Computed values

r2SCAN meta-GGA gives trigonal Co3Ni4Ga5 intermetallic [P-3m1] (remark: the magnetic order is undecided) a net moment of 0.45 μB/atom.

r2SCAN meta-GGA gives orthorhombic yttrium iridium germanide Y2IrGe6 [Cmce] a net moment of 0.00 μB/atom.

r2SCAN meta-GGA gives monoclinic CaAgTlIn intermetallic [P21/m] a net moment of 0.00 μB/atom.

r2SCAN meta-GGA gives monoclinic Hf10C6As5 [P2/m] a net moment of 0.00 μB/atom.

r2SCAN+rVV10 gives tetragonal Ba2La8Al2As2O3 [I4/mmm] a net moment of 0.00 μB/atom.

r2SCAN+rVV10 predicts that orthorhombic lithium indium fluoride LiInF4 [Pbcn] has a net moment of 0.00 μB/atom.

r2SCAN meta-GGA gives orthorhombic ordered Ta2.5Nb0.5Ir2PtAl2Sb [Amm2] a net moment of 0.00 μB/atom.

r2SCAN+rVV10 gives monoclinic Cd3Te2Se [Cc] a net moment of 0.00 μB/atom.

r2SCAN+rVV10 predicts that hexagonal indium aluminum nitride InAl2N3 [P63mc] has a net moment of 0.00 μB/atom.

r2SCAN+rVV10 gives Cs2CuVTe4 [Fddd] a net moment of 0.00 μB/atom.

r2SCAN+rVV10 predicts that trigonal ordered BaSr1.5Ca0.5MgSi2O8 [P3m1] has a net moment of 0.00 μB/atom.

r2SCAN+rVV10 gives trigonal europium tungsten sulfide EuW18S35 [P3m1] a net moment of 0.00 μB/atom.